First-principles data

| Compound | Space group | Case | Functional | Remark | Result |
|---|---|---|---|---|---|
| otherwise H-covered Si(001)-2×1 | - | band of the symmetric Ge-H stretch of GeH2 bonded to two Ge (one mode per cell) at the reacting site after the step Ge2H6(g) → Ge2H5* + H* (at the two atoms of one dimer (bare Ge and bare Ge)), 2.4 nm² cell | PBEsol | the product may have lower forms | mean length of the stretching bonds 1.540 Å |
| a (100) superlattice of anatase TiO2 and HfO2 | - | 2 and 2 cation planes in turn, stress-free, space group Pmna, the ideal anatase cell's axes | r²SCAN+rVV10 | this method missed its lab check; functionals give different space groups | soft-mode frequency along a 250 cm-1; soft-mode frequency along b 67 cm-1; soft-mode frequency along c 272 cm-1; soft-mode share of the ionic permittivity along a 0.48; soft-mode share of the ionic permittivity along b 0.46; soft-mode share of the ionic permittivity along c 0.64 |
| α-cristobalite SiO2(101) with 4.9 single silanols per nm² | - | etch step (*O)Si(CH3)3 + HF(g) + H2O(g) → *OH + H2O(g) + SiF(CH3)3(g) (HF breaking the last Si-O back bond, with H2O as the proton's relay), 1.63 nm² cell | HSE06-D3(BJ)//r²SCAN+rVV10 with a CCSD(T) cluster correction | not checked against measurements | co-adsorption energy of both molecules before reaction (negative if bound) -1.35 eV; reaction energy (from the separated reactants to the separated products) 0.00 eV; reaction energy (from the separated reactants to the adsorbed products, before desorption) -1.12 eV; desorption energy of both gaseous products 1.12 eV |
| the reaction BH2OC(CF3)(CHC(CF3)(O))* → BHOC(CF3)(CHC(CF3)(O))* + H* on Rh(211) | - | - | rev-vdW-DF2 | this method missed its lab check; a lower, chelated state may have been missed | activation barrier from the adsorbed reactant 0.18 eV |
| amorphous In-Ga-Zn oxide (In:Ga:Zn = 1:3:6) | - | Zn atom (bonded to 4 O; 3.98 Å from the defect) at an O vacancy (charge 0; the missing O was bonded to 1 Ga and 3 Zn; nearest metals Ga at 1.4 Å, Zn at 1.7 Å, Zn at 1.8 Å, Zn at 2.5 Å and Zn at 3.5 Å) | r2SCAN | such values missed their lab check; a learned potential made the glass | quadrupole coupling C_Q of ⁶⁷Zn 13.4 MHz; field-gradient asymmetry η 0.59 |
| zinc-blende ZnS | F4̄3m, No. 216 | N_S center, overall spin moment 0 μB when the defect charge is +1, 1 μB when it is 0 | r2SCAN | it has rearranged away from the named sites; one vibration describes it poorly; one charge would lose its carrier to a band; from an extrapolated curve; such values missed their lab check | Huang Rhys factor (charge +1, from the geometry of charge 0) 10 |
| (CH₃)₃CNH₂(a) → CH₃C(CH₂)(CH₃)NH₂(a) + H(a) on Ru(0001) precovered with 0.6 p-cymene/nm² | - | 1.59 nm² cell, cymene: p-cymene | r²SCAN+rVV10//rev-vdW-DF2 | the same calculation in rev-vdW-DF2 missed its lab check on clean surfaces' barriers; any barrier to entering the layer is left out | energy of the transition state relative to the gas-phase reactant -0.78 eV |
| cubic scandia | Ia3̄, No. 206 | F_O–Hᵢ complex, C1 geometry, q = -1 | HSE06 at r²SCAN's lattice | - | bond length H-Sc (the shortest at the defect, 80-site cell, one k-point) 1.954 Å; bond length F-Sc (the shortest at the defect, 80-site cell, one k-point) 2.182 Å |
| diamond (carbon) | - | Sn_C–Hᵢ complex, most stable configuration of each charge state | HSE06 | - | change in formation energy at a hydrostatic volume change of -1.5% (charge +1, Fermi level at the valence band top) 829 meV; change in formation energy at a hydrostatic volume change of +1.5% (charge +1, Fermi level at the valence band top) -809 meV; change in formation energy at -2% biaxial strain in the (001) plane in the most favourable orientation (charge +1, Fermi level at the valence band top) 2093 meV; change in formation energy at +2% biaxial strain in the (001) plane in the most favourable orientation (charge +1, Fermi level at the valence band top) -1643 meV; change in formation energy at -1% strain under uniaxial stress along [110] in the most favourable orientation (charge +1, Fermi level at the valence band top) 469 meV; change in formation energy at +1% strain under uniaxial stress along [110] in the most favourable orientation (charge +1, Fermi level at the valence band top) -469 meV |
| gallium zinc oxide (amorphous, 1 Ga per 1 Zn) | - | O atom (bonded to 3 Ga and 1 Zn; to 2 Ga and 1 Zn without the defect; 3.86 Å from the defect) at interstitial H (charge +1; as a hydroxyl; nearest metals Ga at 2.4 Å, Ga at 2.4 Å, Zn at 2.5 Å, Zn at 2.6 Å and Zn at 2.9 Å) | LAK on r²SCAN geometries | such values missed their lab check; a learned potential made the glass | quadrupole coupling C_Q of ¹⁷O 3.10 MHz |
| clean Ir(111) | - | band of the skeletal bend at N bonded to two C and two Ir (mixed with the rock of CH3 bonded to N; the highest in wavenumber of 3 such; one mode per cell) at the reacting site before the step SiMe3* → SiMe2* + Me* (earlier: SiMe3(NMe2) dissociates at its bond to NMe2), computational cell 1.0 nm² in area | rev-vdW-DF2 | such values missed their lab check in r2SCAN+rVV10 | harmonic wavenumber 520 cm-1 |
| m-hafnia | - | Ba_Hf–V_O complex, at the O site with 3 Hf neighbors (average distance 2.08 Å), spin moment 0 μB in the -2 charge state and 1 μB in the -3 charge state | DD-r²SCAN + one-dimensional multiphonon theory with HSE06 coupling | a lower electronic state was found; such values missed their lab check badly, and real capture can be far faster | direct multiphonon capture cross-section at 300 K (electron capture at charge -2) 2.3e-18 cm² |
| oxygen interstitial near the heterointerface of an amorphous Al₂O₃ film on amorphous SiO₂ | - | depth 2.0 Å in amorphous Al₂O₃ measured from interface 1, 3 Al bonds in the +2 charge state, 4 Al bonds in the -2 charge state, E_F at VBM(a-Al₂O₃), chemical potential from isolated O₂ | HSE06 | one site in one model; includes a wider rearrangement of the stack; the defect moves or rebonds away from this site; not converged with the cell's size; not checked against measurements | formation energy (charge +2) 0.02 eV; formation energy (charge +1) -0.36 eV; formation energy (charge 0) 0.88 eV |
| MgO (magnesia) | - | C_O center, charge +4, C3v symmetry, local vibrational mode: the 2nd highest of 2, 2-fold degenerate | RPBE at r²SCAN's lattice | its lab check passed, but had no case like this | harmonic wavenumber 844 cm-1 |
| indium gallium oxide (amorphous, 2 In per 1 Ga) | - | O atom (bonded to 3 In and 1 Ga; 2.63 Å from the defect) at interstitial H (charge -1; as H on metal; nearest metals Ga at 1.7 Å, In at 2.2 Å, In at 2.8 Å, Ga at 2.9 Å and Ga at 3.1 Å) | r2SCAN | not checked against measurements; a learned potential made the glass; the structure isn't a minimum in HSE06; usually not the lowest form at this charge; without the cell's charged background, about 0.2 eV higher per unit of positive charge; with the core hole its sign may differ | initial-state O 1s binding-energy shift (relative to its element's mean in the defect-free film) -0.22 eV; initial-state O 1s binding-energy shift (relative to the same atom without the defect) -0.10 eV |
| tetragonal (P42/nmc) Hf0.5Zr0.5O2 with Sr on 3.12% of the cation sites and compensating vacancies on 1.56% of the O sites | - | clamped to the polar phase's (111) plane at +3% biaxial strain, in its own lowest orientation, one quasi-random Zr16Hf15SrO63 cell | PBEsol | the same calculation in r2SCAN+rVV10 missed its lab check; the tetragonal cell is distorted, and is tetragonal only on average | energy relative to the polar Pca21 film -6.3 meV per formula unit |
| Si4O5N2 on Si(001) | - | O atom (bonded to 2 Si at 1.66 Å with an angle of 175°; 1.5 Å from the defect's centre; 2.6 Å into the amorphous Si4O5N2 from the interface) at an O vacancy with added F (charge -1; 2.1 Å into the amorphous Si4O5N2 from the interface) in a stack | r²SCAN ΔSCF on HSE06 geometries | atoms' shifts narrowly missed their lab check; one small model of the interface | core-level O 1s binding-energy shift (relative to the mean line inside the amorphous Si4O5N2 without the defect) -0.27 eV |
| bare GaAs(110) | - | C atom (bonded to O, and to Ga of the surface) of intact adsorbed CO, coverage 0.74 per nm² | r²SCAN+rVV10 | - | bond length C-O 1.13 Å; bond length C-Ga (to the surface) 2.17 Å; height above the adsorbate-free surface's top heavy atom 1.3 Å |
| tetragonal (P42/nmc) phase of Hf₀.₂₅Zr₀.₇₅O₂ doped with Gd on 6.25% of cation sites, with 1.56% of the O sites vacant for charge compensation | - | 0 GPa, Zr₂₃Hf₇Gd₂O₆₃ quasirandom supercell, single configuration | LDA | the same calculation in r2SCAN+rVV10 missed its lab check | mean static permittivity (at fixed strain) 41.0; lowest principal static permittivity (at fixed strain) 26.0; middle principal static permittivity (at fixed strain) 45.7; highest principal static permittivity (at fixed strain) 51.2 |
| breaking of the Si–O bond by aqueous H₃PO₄ plus H₃O⁺ in a Si(NH₂)₂(OH)-OSiH₃ cluster representing silicon oxynitride | - | with 3 extra water molecules treated explicitly, 1 mol L⁻¹ preassembled etchant, via an associative pathway | ωB97M-V/SMD//B3LYP-D4 | this method missed its lab check | electronic energy of the third intermediate relative to the separated reactants (adduct) -112.0 kJ/mol; electronic energy of the fourth transition state relative to the separated reactants (H transfer) -110.0 kJ/mol; electronic energy of the fourth intermediate relative to the separated reactants (adduct) -172.3 kJ/mol; electronic energy of the fifth transition state relative to the separated reactants (Si-O forms) -147.3 kJ/mol; electronic energy of the fifth intermediate relative to the separated reactants (adduct) -175.5 kJ/mol; electronic energy of the sixth transition state relative to the separated reactants (H transfer) -161.5 kJ/mol |
| dissociation of adsorbed CoH(PF₃)₃ into adsorbed Co(PF₃)₃ and H on the Co/Si-terminated CoSi₂(110) surface | - | - | rev-vdW-DF2 | this method missed its lab check | activation barrier from the adsorbed reactant 0.26 eV |
| m-zirconium dioxide | - | Cd_Zr center, charge -1, spin 1/2, about C1 symmetry, nucleus: Zr with 7 O at 2.10 to 2.17 Å, 2.1 Å from the atom with the most spin | r²SCAN on HSE06 geometries | this charge is never the stable one; the isotropic part lacks core polarization; in a test radical the isotropic part was over 25% off the all-electron value | axial ⁹¹Zr hyperfine coupling b (A∥ = a + 2b) -0.40 MHz |
| ZrO₂ on Al₂O₃ (both amorphous) | - | Zr atom (bonded to 6 O at 2.00 to 2.40 Å and 1 Al at 3.20 Å; 2.0 Å from the defect's centre; 0.4 Å into the amorphous ZrO2 from the interface) at an O vacancy (charge +1; spin moment 1 μB; 0.5 Å into the amorphous Al2O3 from the interface) in a stack | PBEsol ΔSCF on HSE06 geometries | atoms' shifts narrowly missed their lab check; one small model of the interface | initial-state part of the Zr 3d shift (relative to the mean line inside the amorphous ZrO2 without the defect) 0.46 eV; final-state (screening) part of the Zr 3d shift (relative to the mean line inside the amorphous ZrO2 without the defect) -0.30 eV |
| SiHI* on Si-terminated HfSi(210) (cell axes b < c < a) | - | - | rev-vdW-DF2 | - | net Bader charge on the adsorbate -0.65 e; work function change on adsorption (one adsorbate per 1.07 nm²) 0.14 eV; highest harmonic wavenumber of the adsorbate 1648 cm-1 |
| a single Au adatom on Ti(0001) under 3% of biaxial compression | - | - | transition-state theory on PBEsol | not checked against measurements; the program warned about an electronic state; the clean slab's structure differs between functionals; only a scale, as the barrier is under 3 kT | rate per path of hopping in the easiest direction (100 °C) 8.6e+10 s⁻¹; rate per path of hopping in the easiest direction (250 °C) 1.9e+11 s⁻¹; rate per path of hopping in the easiest direction (400 °C) 3.1e+11 s⁻¹ |
| amorphous oxide with a metal composition of In:Ga:Zn = 2:2:1 | - | O atom (bonded to 1 In and 2 Ga; 2.73 Å from the defect) at interstitial H (charge -1; as a hydroxyl; nearest metals In at 2.6 Å, Ga at 2.7 Å, In at 2.8 Å, Ga at 2.8 Å and In at 2.8 Å) | r2SCAN | such values missed their lab check; a learned potential made the glass; metals trap two of the electrons, and in HSE06 such forms are almost never as stable as charge +1; includes a lasting rearrangement of the glass | quadrupole coupling C_Q of ¹⁷O 5.63 MHz; field-gradient asymmetry η 0.49 |
| Ta impurity at the coincidence interface of (111)-oriented Cu and (0001)-oriented Ti | - | areal solute density 1/0.66 nm⁻², commensurate 4:3 surface cells, θ = 30°, ε(Ti) = -0.6%, -0.6% | PBEsol | the same calculation in r2SCAN missed its lab check; an idealized interface, with no sites tried inside the Ti; the conductor would break within itself first | Rice-Wang change in the work of separation per solute atom (negative if embrittling) (solute on the Cu fracture surface) 0.37 eV |
| the reaction AlH3* + CuI* → AlH3I* + Cu* on Al/Cu-terminated η2-CuAl(001) (axes b < c < a) | - | - | rev-vdW-DF2 | this method puts whole depositions too far uphill | reaction energy (each species adsorbed separately) 0.30 eV |
| amorphous indium gallium zinc oxide (In:Ga:Zn = 1:2:1 in atomic ratio) with interstitial hydrogen | - | q = +1, O–H group with O–Ga = 1.93, 1.94 Å and H···O = 2.19 Å to the next O | r2SCAN | a learned potential made the glass; this method's wavenumbers just missed their lab check | harmonic O-H stretch wavenumber 3657 cm-1; O-H bond length 0.970 Å; Bader charge of H 0.61 e |
| β-gallium(III) oxide | C2/m, No. 12 | Cl_O center, charge +1, at a 3-fold site of O, Cs symmetry, atom: the defect's Cl, with 3 Ga and 2 O as neighbours | HSE06 at r²SCAN's lattice | - | single-atom (Einstein) wavenumber (stiffest axis, with all other atoms held) 340 cm-1 |
| ordered Hf₀.₅Zr₀.₅O₂ | Pc, No. 7 | F_O–Ti_Hf complex, polar orthorhombic phase, Hf and Zr in alternate (001) planes, charge -1, spin 1, on the O site with 2 Hf and 1 Zr at a mean 2.11 Å, about C1 symmetry, nucleus: O with 2 Zr at 2.11 to 2.18 Å, 1 Ti at 2.16 Å and 1 Hf at 2.17 Å, 2.16 Å from the atom with the most spin | HSE06 | - | isotropic ¹⁷O hyperfine coupling a 2.45 MHz; axial ¹⁷O hyperfine coupling b (A∥ = a + 2b) 0.57 MHz; quadrupole coupling eQVzz/h of ¹⁷O -1.24 MHz; field-gradient asymmetry η 0.57; net spin on the atom (in its Voronoi cell) 0.032 electrons; net s spin on the atom (in its PAW sphere) -0.001 electrons |
| cubic NbC (niobium monocarbide) | Fm3̄m, No. 225 | one B atom captured by the Nb monovacancy, B coordinated by 3 C | r2SCAN | - | vibrational energy ħω of B in the fixed host (lowest of three modes) 64 meV; vibrational energy ħω of B in the fixed host (middle of three modes) 81 meV; vibrational energy ħω of B in the fixed host (highest of three modes) 81 meV |